{"compound": "Ga3Zr", "space_group": "#139", "system": "(101)-oriented surface", "method": "r²SCAN", "work function [eV]": 4.47}
{"compound": "Rb2VSe3", "space_group": "Cmcm", "system": "(111) surface", "method": "r2SCAN+rVV10", "IP [eV]": 3.68}
{"compound": "CrCuO4", "space_group": "#62", "system": "(011)-oriented surface", "method": "r2SCAN+U+rVV10", "surface energy γ [J m⁻²]": 0.60}
{"compound": "CuMg10Y2Si", "space_group": "#129", "method": "r²SCAN", "bulk modulus K [GPa]": 50}
{"compound": "V2SrAs2O8", "space_group": "#100", "method": "r2SCAN+U", "total magnetic moment per atom [μB per atom]": 0.00}
{"compound": "ScZn4Te6", "space_group": "#12", "method": "r2SCAN+rVV10", "formation energy per atom [eV atom⁻¹]": -0.65}
{"compound": "TaKTe2", "space_group": "#194", "system": "(0001)-oriented surface", "method": "r2SCAN+rVV10", "surface energy γ [J m⁻²]": 0.56}
{"compound": "ZnBe3Ni6Co2Si4", "space_group": "#216", "method": "r²SCAN", "total magnetic moment per atom [μB per atom]": 0.00}
{"compound": "ThBi2O4I2", "space_group": "#139", "method": "DD-r2SCANH with spin-orbit coupling", "computed band-gap energy [eV]": 2.02}
{"compound": "PdRhSi", "space_group": "#216", "method": "r²SCAN", "theoretical density [g/cc]": 8.92, "E_hull (compound itself excluded from the hull) [meV per atom]": -9, "E_coh per atom [eV atom⁻¹]": 5.49, "N(EF) [per eV per atom]": 0.39}
{"compound": "SnI2", "space_group": "P-3m1", "system": "(0001) surface", "method": "r2SCAN+rVV10", "surface energy γ [J m⁻²]": 0.10}
{"compound": "SnPbKRbBr2Cl4", "space_group": "#2", "method": "r2SCAN+rVV10", "formation energy per atom [eV atom⁻¹]": -1.59}